{"compound": "Al3Ca3SbSi2O14(10-10) surface", "space_group": "P321, #150", "system": "O-terminated, with Ca beneath", "method": "DFT-r2SCAN", "filled surface states above valence top [eV]": 1.29, "tensile surface stress averaged over directions [N/m]": -1.6}
{"compound": "ScTeO3F", "space_group": "Pnna, #52", "system": "point defect O_i, in the growth that favours it most", "method": "r2SCAN with HSE06 band edges", "remark": "further charges may be stable", "formation energy with Fermi level at valence band top (charge 0) [eV]": 1.72, "formation energy with Fermi level at valence band top (charge -1) [eV]": 4.08, "formation energy with Fermi level at valence band top (charge -2) [eV]": 5.90}
{"compound": "α-SrSiO3", "space_group": "C2/c", "system": "Li on Sr's site, site 8f at 0.09 0.24 0.5", "method": "r2SCAN with HSE06 band edges", "remark": "further charges may be stable", "emission width at 300 K (electron capture at charge 0) [eV]": 0.79}
{"compound": "Ge2SeS3(4 0 -1) surface", "space_group": "Cm, #8", "system": "S-terminated, with Se beneath, from the bulk band edges", "method": "DFT-HSE06", "electron affinity [eV]": 4.12}
{"compound": "IrRuO4", "space_group": "I4_1md, #109", "method": "DFT-r2SCAN", "formation energy [eV per atom]": -1.08}
{"compound": "CdRbBr3(0 0 1) surface", "space_group": "Pnma, #62", "system": "Br-terminated, with Cd beneath, from the bulk band edges", "method": "r2SCAN+rVV10", "electron affinity [eV]": 3.82}
{"compound": "IrFe3U2P4", "space_group": "P-4m2, #115", "method": "DFT-r2SCAN", "states at Fermi level with spin-orbit coupling [per eV per atom]": 0.58}
{"compound": "Mg4Se3S", "space_group": "Pmn2_1, #31", "system": "point defect Mg_i, in the growth that favours it most", "method": "r2SCAN+rVV10 with HSE06 band edges", "remark": "further charges may be stable", "formation energy with Fermi level at valence band top (charge +2) [eV]": -3.66}
{"compound": "ZnCuPt2(1 0 1) surface", "space_group": "I4/mmm, #139", "system": "Zn-terminated, with Pt beneath", "method": "DFT-r2SCAN", "work function [eV]": 4.45}
{"compound": "ZnGeAsP(0 0 1) surface", "space_group": "I2_12_12_1, #24", "system": "terminated by half a layer of As, with ZnGe beneath, from the bulk band edges", "method": "DFT-HSE06", "electron affinity [eV]": 3.84}
{"compound": "LaSbS2Br2", "space_group": "P2_1/c, #14", "system": "point defect V_S, site 4e at 0.16 0.07 0.81, in the growth that favours it most", "method": "r2SCAN+rVV10 with HSE06 band edges", "remark": "further charges may be stable", "formation energy with Fermi level in mid gap [eV]": 1.40}
{"compound": "beta-PbO(2 0 1) surface", "space_group": "Pbcm, #57", "system": "Pb-terminated, with half a layer of O and Pb beneath, from the bulk band edges", "method": "DFT-HSE06", "ionization energy [eV]": 5.51}